Calculated properties

Within PBEsol, the band of the twist of CH2 bonded to C and N (mixed with the wag of CH2 bonded to C and N; the higher in wavenumber of 2 such; one mode per cell) at the reacting site before the step (O)2Hf(NEtMe)2* + H2O → (O)2Hf(NEtMe)(OH)* + HNEtMe (earlier: Hf(NEtMe)4 binds at O-H and loses NEtMe as HNEtMe, then the grafted group loses NEtMe as HNEtMe to another O-H) on amorphous SiO2 surface model (OH coverage = 4.1 nm⁻²) (in-plane cell area of 1.5 nm²) (remark: not checked against measurements; one small patch, and a learned potential made the glass) is found to have an infrared intensity I_⊥ (per cell, field perpendicular to the surface plane) of 2.3 km/mol.
the gas-phase protolysis Pt(CH3)F(CO)2 + HF → PtF2(CO)2 + CH4 was studied in r²SCAN-D4 on a saddle from the learned potential OrbMol-v2 (remark: not checked against measurements; DFT didn't confirm this saddle), where its electronic energy of the singlet transition state relative to the separated reactants equals 154.0 kJ/mol.
Within HISS, Sn on Hf's site next to interstitial Li in monoclinic HfO2 [P21/c] (net spin 0 μB at charge +1 and 1 μB at charge 0) (remark: one charge is never the lowest (negative U); the host also self-traps holes; such values missed their lab check) is found to have a vertical photoluminescence energy for hole capture at charge 0 of 3.75 eV.
Pt at an interstitial site (Pt_i) in ZB gallium arsenide (in the lowest-energy configuration along its migration path) was studied in PBEsol (remark: the same calculation in r2SCAN missed its lab check), where its minimum principal component of the elastic dipole tensor for q = 0 (positive = expansive) equals 7.2 eV, its middle principal value of the elastic dipole tensor P_ij at q = 0 (positive = expands the crystal) equals 7.2 eV and its largest principal value of the elastic dipole tensor in charge state 0 (positive for lattice expansion) equals 7.5 eV.
Within r2SCAN, an In atom (bonded to 6 O; 3.36 Å from the defect) at interstitial H (charge -1; as H on metal; nearest metals In at 1.8 Å, Ga at 1.9 Å, Ga at 2.6 Å, In at 2.7 Å and Ga at 3.2 Å) in amorphous In-Ga oxide (In:Ga = 1:2) (remark: such values missed their lab check, which had only other elements; a learned potential made the glass; usually not the lowest form at this charge) is found to have a C_Q(¹¹⁵In) of -236 MHz and a η_Q of 0.83.
A S-for-O substitution complexed with a N-for-O substitution (S_O–N_O) in beta-gallium oxide (charge 0, spin 1/2, on the O site with 3 Ga at a mean 1.91 Å and the O site with 3 Ga at a mean 1.87 Å, about C1 symmetry, nucleus: N with 3 Ga at 1.86 to 1.94 Å, part of the defect and with the most spin) was studied in HSE06 (remark: this charge is never the stable one), where its l = 1 component of the spin population in the atom's PAW sphere equals 0.567 electrons.
atomic O adsorbed on Mo(321) precovered with 1.2 ethylbenzene per nm² (1.67 nm² cell, PhEt: ethylbenzene) was studied in rev-vdW-DF2, where its q_Bader(ads) equals -1.04 e, its ΔWF on adsorption equals 0.10 eV and its highest-frequency harmonic mode of the adsorbate equals 571 cm-1.
Within HSE06 on r²SCAN geometries, Zn-substituted Ge (Fd-3m, dopant site fraction 3.12%, dopant density 1.4×10²¹ cm⁻³) (neutral dopants arranged periodically, fixed undoped r2SCAN cell, without spin-orbit interaction, E_c evaluated at L) (remark: this method missed its lab check; the Fermi level is uncertain) is found to have an upward shift of the absorption onset energy of 1.202 eV.
Within TASK, H interstitial near the amorphous La2O3/amorphous SiO2 interface (z = 2.4 Å into a-SiO2 (z = 0 at interface 1), nearest bonded atoms 1 O at q = +1 and 1 Si at q = -1) (remark: one site in one model; a metastable level in HSE06; the same calculation in HSE06 missed its lab check) is found to have a (+1/0) charge transition level above the a-La2O3 VBM of 3.28 eV.
Within DD-PBE0 on HSE06 geometries, a substitutional Se impurity complexed with a substitutional Au impurity (Se_Si–Au_Si) in c-silicon (charge 0, spin 1/2, about Cs symmetry, nucleus: Si with 4 Si at 2.36 to 2.37 Å, 5.9 Å from the atom with the most spin, mean of 2 alike) (remark: sensitive to the k-mesh) is found to have a N↑ − N↓ in the atom's Voronoi cell of 0.036 electrons.
Within r²SCAN+rVV10, the etch step (*N)2(*NH)SiH + HF(g) → (*N)(*NH)SiHF + *NH (HF breaking the Si-N back bond (to *N)) on β-Si3N4(0001) with 6.0 × 10¹⁴ Si-H and 6.0 × 10¹⁴ NH cm⁻² (simulation cell of 1.50 nm²) is found to have a zero-point vibrational energy (ZPVE) correction to the barrier height from the adsorbed state of 0.05 eV, a change in zero-point energy from the separated reactants to the transition state of 0.12 eV, a ΔZPE_ads (before reaction) of 0.08 eV and a zero-point energy difference, product minus isolated reactants of 0.12 eV.
RhCp(CO)2 adsorbed on Rh(211) precovered with 1.7 (Cp) per nm² (1.78 nm² cell) was studied in rev-vdW-DF2 (remark: the layer rearranges into a higher form than its reference, and a lower one may exist; an adsorbate's ring lies on the surface, and has nearly left its metal; the search may have missed a lower arrangement of the layer), where its q_Bader(ads) equals -0.70 e, its ΔWF on adsorption equals 0.09 eV and its highest-frequency harmonic mode of the adsorbate equals 3121 cm-1.